Computed values

Formula & Symmetry & System & Method & Remark & Result \\
\hline
hexagonal titanium silicide (Ti₅Si₃) & P6₃/mcm, No. 193 & In at the Si position, rich limits from the elemental reference phases or the onset of spontaneous vacancy formation, neglecting secondary compound phases & r²SCAN & not checked against measurements & heat of solution of bulk indium at the Ti-rich limit 0.07 eV; heat of solution of bulk indium at the Si-rich limit 2.24 eV \\
Si0.5Ge0.5(100), with OH on each dimer's Si and H on its Ge, on alternate sides of the row & - & etch step (*Ge)2(*GeH)Si(OH) + H2O(g) + H2O(g) → (*Ge)(*GeH)Si(OH)2 + *GeH + H2O(g) (H2O breaking the Si-Ge back bond, with a second H2O as the proton's relay), at the Si that starts bonded to O at 1.66, Ge at 2.39, Ge at 2.39 and Ge at 2.46 Å, whose 2.39 Å bond breaks, 1.22 nm² cell & r2SCAN+rVV10 & one random arrangement of the alloy & newly formed Si–O bond distance in the product state 1.65 angstrom; newly formed Ge–H bond distance in the product state 1.54 angstrom \\
reaction RhCp(CO)2* → RhCp(CO)* + CO* on Rh(211) precovered with 7.9 O per nm² & - & 1.78 nm² of surface per periodic cell & harmonic transition-state theory on r2SCAN+rVV10//rev-vdW-DF2 & the same calculation in rev-vdW-DF2 missed its lab check on clean surfaces' barriers; the barrier may be too high, as the path starts above the reactants' lowest state; the layer rearranges into a higher form than its reference, and a lower one may exist; the slab's lower magnetic state isn't used; may be too fast, as any rise to the separated fragments isn't counted & log10 of the reactive sticking coefficient at 300 °C, neglecting site blocking by the layer 0.0 \\
gaseous SiCl(NCO) & - & name: chloro(isocyanato)silicon & G0W0@ωB97X-D3(BJ)//ωB97X-D3(BJ) & not checked against measurements & binding energy of occupied level 9 counted down from the HOMO, degenerate levels counted once 20.1 eV; binding energy of occupied level 10 counted down from the HOMO, degenerate levels counted once 25.4 eV; binding energy of occupied level 11 counted down from the HOMO, degenerate levels counted once 29.4 eV; binding energy of occupied level 12 counted down from the HOMO, degenerate levels counted once 34.6 eV \\